{"compound": "hydroxylated α-cristobalite SiO2(101) (single silanols, 4.9 OH/nm²)", "system": "band of the Si-O stretch of OH bonded to Si (mixed with the bend of OH bonded to Si; motion of the slab's own bonds; 5 modes per cell) at the reacting site before the step O-H* + Ru(EtCp)(dmpd) → O-Ru(dmpd)* + EtCpH (dmpd = 2,4-dimethylpentadienyl), slab model with a cell area of 1.6 nm²", "method": "r2SCAN+rVV10", "remark": "such values missed their lab check in r2SCAN+rVV10", "harmonic wavenumber (intensity-weighted mean) [cm-1]": 915, "harmonic wavenumber with D in place of H [cm-1]": 873}